DFT results

a-SiO2 with CH3 bonded to surface Si at 4.1 groups/nm², surface C atom (bonded to 3 H, and to B of the adsorbate; 2.0 Å below the adsorbate-free surface's top heavy atom) beside reacted BF3 (split into CH3BF2 (with CH3 from the slab, with no bond to the surface) and F (on Si)), at a coverage of 0.69/nm²
functional: r²SCAN on r²SCAN+rVV10 geometries
remark: one small patch, and a learned potential made the glass; other products may be lower
atoms-in-molecules (AIM) charge on C in the ground state: -0.74 e
Bader charge on C in the core-hole state, including the charge of the hole: -1.45 e